Within DFT-PBE, the (100) TiAg surface (space group P4/nmm) (8.5 Å thin film) is found to have a density of states within about 0.2 eV of the Fermi level of 0.816 states/eV per atom.
Within DFT-PBE, MoP (space group P-6m2) is found to have a density of states within about 0.2 eV of the Fermi level of 0.384 states/eV per atom and a mean Fermi velocity of 6.273 10⁵ m/s.
Within DFT (LDA), the (100) surface of LiFeAs (space group P4/nmm) (5.6 Å film) (remark: doubtful) is found to have a density of states within about 0.2 eV of the Fermi level of 1.073 states/eV per atom.
the (010) Ta2WMo2 surface (space group Fmmm) (4.6 Å thin film) was studied in DFT-PBE, where its density of states within about 0.2 eV of the Fermi level equals 1.213 states/eV per atom.
the (110) FeAl surface (space group Pm-3m) (6.0 Å thin film) was studied in DFT-PBEsol, where its density of states within about 0.2 eV of the Fermi level equals 1.252 states/eV per atom, its spin polarisation near the Fermi level equals -68.84 % and its largest spin moment on one atom equals 1.754 μB.
the (100) ZrCuSiAs surface (space group P4/nmm) (3.6 Å thin film) was studied in DFT-r2SCAN, where its density of states within about 0.2 eV of the Fermi level equals 0.403 states/eV per atom.
Within DFT (LDA), a (001) slab of Nb3Au2 (thickness of about 8 Å, with substitution of the outermost Au by Hg) (remark: doubtful) is found to have a density of states within about 0.2 eV of the Fermi level of 1.019 states/eV per atom.
Au was studied in PBE+D4, where its density of states within about 0.2 eV of the Fermi level equals 0.288 states/eV per atom and its mean Fermi velocity equals 13.24 10⁵ m/s.
the (100) SnSi2CGe2 surface (space group Imm2) (7.5 Å thin film) was studied in DFT (LDA) (remark: doubtful), where its density of states within about 0.2 eV of the Fermi level equals 0.220 states/eV per atom.
Within DFT-PBE, the (100) Hf2Mo2CN surface (space group Cmmm) (13.9 Å thin film) is found to have a density of states within about 0.2 eV of the Fermi level of 0.685 states/eV per atom.
Within DFT-PBEsol, CoNiB2 (space group Amm2) is found to have a density of states within about 0.2 eV of the Fermi level of 0.513 states/eV per atom, a mean Fermi velocity of 3.386 10⁵ m/s, a shear modulus (Hill average) of 139.5 GPa, a Young's modulus (Hill average) of 362.8 GPa, a Poisson's ratio (Hill average) of 0.301 and a longitudinal speed of sound in a polycrystal of 8.076 km/s.
Within DFT (LDA), the (100) Al3In surface (space group I4/mmm) (4.2 Å thin film) is found to have a density of states within about 0.2 eV of the Fermi level of 0.606 states/eV per atom.
the (110) Mo surface (20.1 Å thin film) was studied in DFT-PBE, where its density of states within about 0.2 eV of the Fermi level equals 0.784 states/eV per atom.
Within PBE+D3(BJ), the (100) AgCuIn4 surface (space group I422) (6.9 Å thin film) is found to have a density of states within about 0.2 eV of the Fermi level of 0.436 states/eV per atom.
Within PBE+D3(BJ), an ultrathin sheet of NbSnS2Se2 (space group Cm) (2-layer) is found to have a density of states within about 0.2 eV of the Fermi level of 0.428 states/eV per atom.
the (11-20) MoSiC2 surface (space group P3m1) (4.7 Å thin film) was studied in vdW-DF, where its density of states within about 0.2 eV of the Fermi level equals 0.479 states/eV per atom.
the (001) MoPt2 surface (space group Immm) (8.3 Å thin film) was studied in DFT-PBEsol, where its density of states within about 0.2 eV of the Fermi level equals 0.870 states/eV per atom.
MnAuZn2 (space group P4/mmm) was studied in DFT (LDA), where its density of states within about 0.2 eV of the Fermi level equals 0.455 states/eV per atom, its mean Fermi velocity equals 5.353 10⁵ m/s, its spin polarisation near the Fermi level equals -38.36 % and its largest spin moment on one atom equals 2.679 μB.
Within DFT-PBEsol, the (11-20) surface of AgCuAl3 (space group P3m1) (6.3 Å film) is found to have a density of states within about 0.2 eV of the Fermi level of 0.277 states/eV per atom.
the (001) ZrAgGe surface (space group I4/mmm) (14.3 Å thin film) was studied in DFT-PBE, where its density of states within about 0.2 eV of the Fermi level equals 0.481 states/eV per atom.
The (110) surface of NbPt2 (space group Immm) (9.1 Å film) was studied in DFT-r2SCAN, where its density of states within about 0.2 eV of the Fermi level equals 0.563 states/eV per atom.
Within revPBE+D3(BJ), a (010) slab of NaO2 (thickness of about 8 Å, with substitution of the outermost O by N) (remark: doubtful: the cell isn't fully relaxed) is found to have a density of states within about 0.2 eV of the Fermi level of 1.050 states/eV per atom.
Within DFT (LDA), the (010) CaSn surface (space group Cmcm) (22.9 Å thin film) is found to have a density of states within about 0.2 eV of the Fermi level of 0.459 states/eV per atom.
the (10-10) K2HgAs surface (space group P63/mmc) (4.5 Å thin film) was studied in DFT-PBEsol, where its density of states within about 0.2 eV of the Fermi level equals 0.423 states/eV per atom.
Within DFT-PBE, the (100) surface of Pt2GaSb (space group Pmn21) (5.7 Å film) is found to have a density of states within about 0.2 eV of the Fermi level of 0.570 states/eV per atom.
Within DFT-PBEsol, the (11-20) FePd surface (space group R-3m) (8.0 Å thin film) is found to have a density of states within about 0.2 eV of the Fermi level of 0.844 states/eV per atom, a spin polarisation near the Fermi level of -67.04 % and a largest spin moment on one atom of 3.020 μB.
kotulskite (PdTe) (space group P63/mmc) was studied in DFT (LDA), where its density of states within about 0.2 eV of the Fermi level equals 0.495 states/eV per atom.
the (100) TaMoN surface (space group P4/nmm) (4.6 Å thin film) was studied in DFT-r2SCAN, where its density of states within about 0.2 eV of the Fermi level equals 0.604 states/eV per atom.
Within vdW-DF-cx, the (0001) Ag surface (space group R-3m) (4.7 Å thin film) is found to have a density of states within about 0.2 eV of the Fermi level of 0.292 states/eV per atom.
the (100) MnGaSn surface (space group P4/nmm) (10.1 Å thin film) was studied in DFT (LDA), where its density of states within about 0.2 eV of the Fermi level equals 0.531 states/eV per atom, its spin polarisation near the Fermi level equals -37.15 % and its largest spin moment on one atom equals 2.449 μB.
TiCrP (space group P-62m) was studied in DFT (LDA), where its density of states within about 0.2 eV of the Fermi level equals 0.548 states/eV per atom.
Within DFT-PBEsol, the (111) surface of Tl (space group Im-3m) (12.6 Å film) (remark: doubtful) is found to have a density of states within about 0.2 eV of the Fermi level of 0.495 states/eV per atom.